Calculated properties

Formula & Case & Method & Remark & Result \\
\hline
low-k organosilicate glass (SiCOH) with a 2:3 CH3:Si ratio (Si₂₇C₁₈O₄₅H₅₄ supercell) & reaction Si-O + CH3OH → Si-OCH3 + H-O of one molecule with one Si-O bond, for cleavage of one 1.63 Å bond selected for a low transition-state energy, where the attacked Si has 4 O neighbors and the departing O has 2 Si neighbors, with an Si–O–Si angle of 134° & transition-state theory on r2SCAN+rVV10 & not checked against measurements; the glass is a bond-switching model; no tunnelling or back reaction & lg A at 900 °C (prefactor A in s⁻¹, incl. ZPVE contribution) 12.0 \\
hydrogenated amorphous silicon carbonitride (SiCN:H) with 39% H (modelled as Si36N22C28H54) & reaction Si-C + H2O → Si-OH + H-C of one molecule with one Si-C bond, at one 1.89 Å bond picked as typical, with the attacked Si bonded to 3 N and 1 C, and the leaving C to 2 H and 2 Si at angles of 107°, 110° and 115° to the bond & transition-state theory on r2SCAN+rVV10 & not checked against measurements; the glass is a bond-switching model; no tunnelling or back reaction & lg A at 900 °C (prefactor A in s⁻¹, incl. ZPVE contribution) 12.1 \\
OSG network (SiCOH) of composition Si₃₂C₁₆O₄₈H₃₂ whose bridging units are 25% CH₂ & reaction Si-O + HCl → Si-Cl + H-O of one molecule with one Si-O bond, a single typical 1.62 Å bond between the attacked Si (bound to 3 O, 1 C) and the leaving O (bound to 2 Si, bond angle 142°) & transition-state theory on r2SCAN+rVV10 & not checked against measurements; the glass is a bond-switching model; the highest of 2 saddles; rough, as the saddle's unstable mode wasn't resolved; the attacked bond doesn't fully break; a higher saddle may lie on the way; no tunnelling or back reaction & lg A at 25 °C (prefactor A in s⁻¹, incl. ZPVE contribution) 10.6; log10 of the rate constant in s⁻¹ from the pre-reaction complex at 400 °C -4.8; log₁₀ of the pseudo-first-order rate constant per bond in s⁻¹, in equilibrium with gas at 1 bar and 400 °C -10.3; lg A at 400 °C (prefactor A in s⁻¹, incl. ZPVE contribution) 11.2; log10 of the rate constant in s⁻¹ from the pre-reaction complex at 900 °C 2.2; log₁₀ of the pseudo-first-order rate constant per bond in s⁻¹, in equilibrium with gas at 1 bar and 900 °C -3.8 \\